DFT results

Calculations on Tl2PtCl4Br2 (I4/mmm) with r²SCAN+SOC yield a calculated minimum direct band gap of 1.720 eV.

With HISS, we obtain for tetragonal MgAc₂O₄(100) surface (I4/mmm, No. 139) (9.8 Å thin film) a calculated minimum direct band gap of 3.620 eV.

With PBEsol, we obtain for orthorhombic RuWO₅(110) surface (Amm2, No. 38) (4.0 Å thin film) (remark: doubtful: the gap is so narrow that the bands may be crossed or inverted) a calculated minimum direct band gap of 0.085 eV.

Calculations on tetragonal Ba₃ZnN₂O (P4/mmm, No. 123) with HSE06 yield a calculated minimum direct band gap of 1.314 eV.

As measured, bulk BaTiO3 (tetragonal, P4mm) has a smallest direct gap of 3.05 eV (single crystal, 298 K, from k^2 extrapolation, optical absorption edge). With PBEsol, we obtain for monoclinic BaTiO₃(001) surface (C2/c, No. 15) (5.9 Å thin film) a calculated minimum direct band gap of 3.805 eV.

Calculations on CdZn3S3Te (Cm) with HSE06 yield a calculated minimum direct band gap of 1.212 eV.

Calculations on orthorhombic CsTlCu₂Cl₄ (I222, No. 23) with HSE06 yield a calculated minimum direct band gap of 4.345 eV.

Calculations on orthorhombic GaO(010) surface (Immm, No. 71) (9.9 Å thin film) with HISS yield a calculated minimum direct band gap of 3.827 eV.

With r²SCAN+D3(BJ), we obtain for rhombohedral Mo₄Se₇S (R3m, No. 160) a calculated minimum direct band gap of 1.495 eV.

Calculations on orthorhombic In₄GaAsSb₄(100) surface (Imm2, No. 44) (9.0 Å thin film) with HSE06 yield a calculated minimum direct band gap of 1.096 eV.

With HISS, we obtain for the (11-20) surface of SrAgP (P63/mmc) (4.4 Å film) a calculated minimum direct band gap of 1.206 eV.

Calculations on an isolated sheet of monoclinic SnGeSSe (P2₁/m, No. 11) (layer count 2) with HSE06@PBE yield a calculated minimum direct band gap of 1.622 eV.

With HSE06, we obtain for orthorhombic CaBi₂O₄ (Fdd2, No. 43) a calculated minimum direct band gap of 2.255 eV.

With sX-LDA, we obtain for the (010) surface of IrSbP (P21/c) (6.2 Å film) a calculated minimum direct band gap of 0.806 eV.

With HSE06, we obtain for cubic NbRhCuIn (F4̄3m, No. 216) a calculated minimum direct band gap of 1.149 eV.

Calculations on tetragonal Cd₂OSe(110) surface (I4̄2d, No. 122) (3.9 Å thin film) with HSE06 yield a calculated minimum direct band gap of 2.888 eV.